In₄AlP₄As (I4̄m2, #119), (100) face, 6.2 Å slab / HSE03 (remark: doubtful: it includes the strain energy of another functional's geometry) / surface energy 0.7 J/m2
Ta₂VC₂, (112̄0)-oriented film, thickness: approx. 9 Å, indexing: ordered cell / HSE06 / calculated band gap 0.0 eV
In₃GaAl₂Sb₆ (P2, #3), neutral missing Sb atom (V_Sb) (next to 1 Al, 1 Ga and 2 In), 24-atom host supercell / PBEsol / calculated gap between filled and empty levels 0.000 eV
K3AlO3 (C2/m), neutral K vacancy (site 2 of 3), 28-atom cell, from the pure elements / r²SCAN / formation energy 3.4 eV
Mn4Pd5Ag (P4/mmm), Fe substituting for Mn (next to 1 Ag, 5 Mn and 8 Pd), 25% Fe / PBEsol+DMFT (remark: not the ground state) / largest lasting moment of a d shell in the paramagnet 4.039 μB / largest instantaneous moment of a d shell 4.116 μB
Sr₃Mn₂O₇ (I4/mmm, #139), neutral missing Mn atom (V_Mn), 48-atom host supercell / r²SCAN+rVV10 (remark: not the ground state) / net spin moment of the cell 17 μB / largest spin moment on one atom 2.551 μB
Sr₂Pt₂Pd₂P₃ (I4̄m2, #119), (100) face, 4.2 Å slab / HSE06 / calculated band gap 0.0 eV
SnGe₃ (R3m, #160), neutral Sn-on-Ge antisite (Sn_Ge) (site 6 of 6), Ge-rich limit, 32-atom supercell / r²SCAN+rVV10 / formation energy 0.2 eV
Ge2PtSe2Te2, Bi substituting for Ge in a sheet, 1 in 10 / HSE06 / calculated widest gap near the Fermi level 0.683 eV / calculated gap between filled and empty levels 0.000 eV
Pb₄SSe₂Te (P4/mmm, #123) / PBEsol / volume 29 Å³/atom
MgHgS2 (R-3m), neutral S interstitial, 28-atom cell, from the pure elements / r²SCAN+rVV10 (remark: doubtful: it includes the strain energy of another functional's geometry) / formation energy 1.1 eV
Y₆SbP₂Se₃ (P1̄, #2), substitutional As impurity at the P site (As_P), 1 out of 6 / PBEsol / substitution energy 0.3 eV
EuAgP (P63/mmc), neutral N interstitial, 24-atom cell, from the pure elements / PBEsol / formation energy 0.0 eV
SrPd₄Si₂ (P4₂/mnm, #136), (001) face, 7.5 Å slab / r²SCAN / mean distance to the nearest neighbour 2.513 Å / distance between the film's outermost nuclei 6.276 Å / shortest distance between two atoms 2.392 Å
La2YSb2 (P4/mbm), neutral C interstitial, 30-atom cell / PBEsol / density of states within about 0.4 eV of the Fermi level 0.777 states/eV per atom
Ga₅P₂AsSb₂ (Imm2, #44), (100) face, 8.1 Å slab / SG4 (remark: doubtful: it includes the strain energy of another functional's geometry) / surface energy 0.6 J/m2